DFT results

We ran DFT-r2SCAN on the trigonal yttrium zirconium nitride Y3Zr2N4(01-14) surface (space group #164) and found that its work function Φ is 2.3 eV.

When the Heusler Co2NbAl(111) surface is calculated with DFT-r2SCAN, the work function Φ is 4.5 eV.

When the tetragonal intermetallic Ta3Ga2(201) surface (space group #127) is calculated with DFT-r2SCAN, the work function Φ is 4.6 eV.

When the tetragonal intermetallic MnFe2Co3(110) surface (space group #123) is calculated with DFT-r2SCAN, the work function Φ is 4.8 eV.

When the orthorhombic intermetallic Lu6Ni2Sn(011) surface (space group #71) (without spin polarization) is calculated with DFT-r2SCAN, the work function Φ is 3.4 eV.

When the (132) surface of Sr2AuIn5 (space group Cmcm) is calculated with DFT-r2SCAN, the work function Φ is 3.6 eV.

We ran DFT-r2SCAN on the rhombohedral magnesium rhodium silicide Mg2Rh3Si(11-20) surface (space group #166) and found that its work function Φ is 4.1 eV.

When the (10-13) surface of SrPd2In (space group P63/mmc) is calculated with DFT-r2SCAN, the work function Φ is 3.5 eV.